Simulation summary

LuScZnIn (space group I4/mmm) by LDA (remark: doubtful: it includes the strain energy of another functional's geometry) -> Sc2ZnIn–Lu2ZnIn mixing energy (P4/mmm endmembers as reference) 6.162 meV/atom